Q: What does ωB97M-V/C-PCM//B3LYP-D4 give for the reaction CH3COOH + SiF3(N(SiH3)2) → SiF3(OC(O)(CH3)) + SiH3(NHSiH3) in aqueous solution (undissociated molecules at 1 mol/L in pure water, no explicit solvent) (remark: checked against only a few measurements)?
A: The G(products) − G(reactants) at 25 °C is -2.3 kJ/mol.

Q: What does PBE0-D3(BJ)/SMD//B3LYP-D4 give for the aqueous reaction SiH(CH3)2(OSiH3) + HF → SiHF(CH3)2 + SiH3(OH) (undissociated molecules at 1 mol/L in pure water, no explicit solvent) (remark: checked against only a few measurements; the continuum hydrates HF too weakly)?
A: The G(products) − G(reactants) at 25 °C is -31.1 kJ/mol.

Q: What does r²SCAN-D4/SMD//B3LYP-D4 give for H2O + Si(OH)3(Si(GeH3)2(SiH3)) → Si(OH)4 + SiH(GeH3)2(SiH3) (in water) (undissociated molecules at 1 mol/L in pure water, no explicit solvent) (remark: checked against only a few measurements)?
A: The G(products) − G(reactants) at 25 °C is -109.9 kJ/mol.

Q: What does r²SCAN-D4/SMD//B3LYP-D4 give for HF + Si(OH)3(Si(GeH3)(SiH3)2) → SiF(OH)3 + SiH(GeH3)(SiH3)2 (in water) (undissociated molecules at 1 mol/L in pure water, no explicit solvent) (remark: checked against only a few measurements; the continuum hydrates HF too weakly)?
A: The G(products) − G(reactants) at 25 °C is -146.7 kJ/mol.

Task: estimate the ωB97M-V/C-PCM//B3LYP-D4 result for the reaction of SiF3(SiH3) with HOCl in water to give HCl and SiF3(OSiH3) (undissociated molecules at 1 mol/L in pure water, no explicit solvent) (remark: checked against only a few measurements).
Answer: G(products) − G(reactants) at 25 °C -454.7 kJ/mol

Q: What does DLPNO-CCSD(T)/CBS//B3LYP-D4 plus ωB97M-V/SMD solvation give for the reaction of HF with GeF3(NH2) in water to give NH3 and GeF4 (undissociated molecules at 1 mol/L in pure water, no explicit solvent) (remark: checked against only a few measurements; the continuum hydrates HF too weakly)?
A: The G(products) − G(reactants) at 25 °C is 5.2 kJ/mol.

Q: What does PBE0-D3(BJ)/SMD//B3LYP-D4 give for HF + Si(OH)3(Si(SiH3)3) → SiF(OH)3 + SiH(SiH3)3 (in water) (undissociated molecules at 1 mol/L in pure water, no explicit solvent) (remark: checked against only a few measurements; the continuum hydrates HF too weakly)?
A: The G(products) − G(reactants) at 25 °C is -126.3 kJ/mol.

Task: estimate the ωB97M-V/C-PCM//B3LYP-D4 result for the reaction of HF with AlCl2(NH2)(H2O) in water to give NH3 and AlFCl2(H2O) (undissociated molecules at 1 mol/L in pure water, no explicit solvent) (remark: checked against only a few measurements).
Answer: G(products) − G(reactants) at 25 °C -10.8 kJ/mol

Task: estimate the ωB97M-V/C-PCM//B3LYP-D4 result for the reaction of S(O)2(OH)(OOH) with SiH2(OH)(SbH2) in water to give H2SO4 and SiH2(OH)(OSbH2) (undissociated molecules at 1 mol/L in pure water, no explicit solvent) (remark: checked against only a few measurements).
Answer: G(products) − G(reactants) at 25 °C -436.5 kJ/mol

Task: estimate the DLPNO-CCSD(T)/CBS//B3LYP-D4 plus ωB97M-V/SMD solvation result for the aqueous transformation of the reactants H2O2 and Sc(OH)2(OScCl2(H2O))(H2O) into the products ScCl2(OOH)(H2O) and Sc(OH)3(H2O) (undissociated molecules at 1 mol/L in pure water, no explicit solvent) (remark: checked against only a few measurements).
Answer: G(products) − G(reactants) at 25 °C 21.5 kJ/mol

Q: What does ωB97M-V/C-PCM//B3LYP-D4 give for the reaction of NH2OH with SiH2(OH)(PH2) in water to give SiH2(OH)(ONH2) and PH3 (undissociated molecules at 1 mol/L in pure water, no explicit solvent) (remark: checked against only a few measurements)?
A: The G(products) − G(reactants) at 25 °C is -79.6 kJ/mol.

Task: estimate the LC-ωPBE-D3(BJ)/SMD//B3LYP-D4 result for the reaction of H2O2 with GeF(OH)(SiH3)2 in water to give H2O and GeF(OH)(SiH3)(OSiH3) (undissociated molecules at 1 mol/L in pure water, no explicit solvent) (remark: checked against only a few measurements).
Answer: G(products) − G(reactants) at 25 °C -448.9 kJ/mol

Task: estimate the ωB97M-V/C-PCM//B3LYP-D4 result for the reaction of HOCl with Ge(OH)3(SiH3) in water to give HCl and Ge(OH)3(OSiH3) (undissociated molecules at 1 mol/L in pure water, no explicit solvent) (remark: checked against only a few measurements).
Answer: G(products) − G(reactants) at 25 °C -365.8 kJ/mol

Task: estimate the PBE0-D3(BJ)/SMD//B3LYP-D4 result for the aqueous reaction Si(OH)3(OBF(OH)) + H2O2 → BF(OH)(OOH) + Si(OH)4 (undissociated molecules at 1 mol/L in pure water, no explicit solvent) (remark: checked against only a few measurements).
Answer: G(products) − G(reactants) at 25 °C 10.6 kJ/mol

Q: What does ωB97M-V/C-PCM//B3LYP-D4 give for the aqueous reaction H2O2 + Ga(OH)2(NHGaF(OH)(H2O))(H2O) → GaF(OH)(OOH)(H2O) + Ga(OH)2(NH2)(H2O) (undissociated molecules at 1 mol/L in pure water, no explicit solvent) (remark: checked against only a few measurements)?
A: The G(products) − G(reactants) at 25 °C is 14.8 kJ/mol.

Task: estimate the ωB97M-V/SMD//B3LYP-D4 result for the aqueous reaction H2O + SiH3(OH) → SiH2(OH)2 + H2 (undissociated molecules at 1 mol/L in pure water, no explicit solvent) (remark: checked against only a few measurements).
Answer: G(products) − G(reactants) at 25 °C -84.2 kJ/mol and ΔE_elec of reaction -71.9 kJ/mol

Task: estimate the ωB97M-V/C-PCM//B3LYP-D4 result for the aqueous reaction H2O2 + H10O7Si5 (SMILES O[Si]1(O)O[SiH2]O[SiH2]O[SiH2]O[SiH2]O1) → Si(OH)2(OOH)(OSiH2OSiH2OSiH2OSiH2OH) (undissociated molecules at 1 mol/L in pure water, no explicit solvent) (remark: checked against only a few measurements).
Answer: G(products) − G(reactants) at 25 °C 47.7 kJ/mol

Task: estimate the DLPNO-CCSD(T)/CBS//B3LYP-D4 plus ωB97M-V/SMD solvation result for the reaction of H2O with GeF(OH)(GeH3)2 in water to give GeH4 and GeF(OH)2(GeH3) (undissociated molecules at 1 mol/L in pure water, no explicit solvent) (remark: checked against only a few measurements).
Answer: G(products) − G(reactants) at 25 °C -19.8 kJ/mol

Task: estimate the r²SCAN-D4/SMD//B3LYP-D4 result for the aqueous reaction SiF3(N(CH3)(SiH3)) + H3PO4 → SiH3(NHCH3) + SiF3(OP(O)(OH)2) (undissociated molecules at 1 mol/L in pure water, no explicit solvent) (remark: checked against only a few measurements).
Answer: G(products) − G(reactants) at 25 °C -14.1 kJ/mol

Task: estimate the ωB97M-V/C-PCM//B3LYP-D4 result for the aqueous reaction H2O2 + H12OSi6 (SMILES O[SiH]1[SiH2][SiH2][SiH2][SiH2][SiH2]1) → H2O + H12O2Si6 (SMILES O[SiH]1O[SiH2][SiH2][SiH2][SiH2][SiH2]1) (undissociated molecules at 1 mol/L in pure water, no explicit solvent) (remark: checked against only a few measurements).
Answer: G(products) − G(reactants) at 25 °C -515.5 kJ/mol

Task: estimate the LC-ωPBE-D3(BJ)/SMD//B3LYP-D4 result for the aqueous reaction Si(OH)3(N(CH3)(SiH3)) + H3PO4 → SiH3(NHCH3) + Si(OH)3(OP(O)(OH)2) (undissociated molecules at 1 mol/L in pure water, no explicit solvent) (remark: checked against only a few measurements).
Answer: G(products) − G(reactants) at 25 °C -35.3 kJ/mol